DFT results

1. AgCNO (P21/m, #11), two-dimensional crystal, 2-layer-thick film: rVV10 electron affinity 4.67 eV
2. InS2Sc(11-20) surface (P63/mmc, #194), film thickness 7.3 Å: AM05 electron affinity 2.90 eV